Ga vacancy near the SiO2 interface on both polar faces of GaN, 0.6-Å depth in GaN relative to interface 1, (0001) (Ga-polar) GaN face adjoining SiO2, bonded to 3 N plus 1 O atoms
functional: HSE06
remark: one site in one model; a nearby site is lower; a lower state of another sort isn't counted; includes a wider rearrangement of the stack; this method missed its lab check
position of the vertical -2 → -3 level above the top of the valence band of GaN: 3.70 eV
Franck-Condon relaxation energy in charge state -3 after the vertical transition from -2: 0.78 eV
position of the vertical -3 → -2 level above the top of the valence band of GaN: 2.22 eV
Franck-Condon relaxation energy in charge state -2 after the vertical transition from -3: 0.70 eV
ΔQ (-2/-3): 2.3 amu^½ Å